Ba4Po3Te (space group Pm-3m) by LDA (VWN) → mean electron mass 0.36 m_e